Ga4AlInN6 (space group #65) (under uniaxial strain of +0.8% in the [001] direction) was studied in evGW0@r2SCAN, where its calculated band gap equals 1.29 eV.

NbPt (space group #129) was studied in MS-B86bl, where its density of states within about 0.2 eV of the Fermi level equals 0.616 states/eV per atom and its mean Fermi velocity equals 4.615 10⁵ m/s.

Sb3AsN12 (space group #160) was studied in rev-vdW-DF2, where its energy of formation equals 1.11 eV/atom.

CdZnS2 (space group #156) was studied in DFT-r2SCAN, where its volume equals 22.5 Å³/atom.